* tetragonal BaPr2In2O7 [P42/mnm, tetragonal]: DFT (r2SCAN) energy separation between the two highest valence bands 0.00 eV
* orthorhombic HfNbN2 [Pbcm, orthorhombic]: hybrid DFT (HSE06) calculated band gap 0.00 eV
* orthorhombic Hf2Ni5Ir [Pbam, orthorhombic]: DFT (r2SCAN) bulk resistivity times mean free path along the axis where the product is largest 24.8 ×10⁻¹⁶ Ω m², transport spin polarization Pt 0.0 %
* cubic Na4FeCl6F [F-43m, cubic]: r2SCAN+U+rVV10 largest magnetic moment from the spin density integrated over an atomic sphere 4.11 μ_B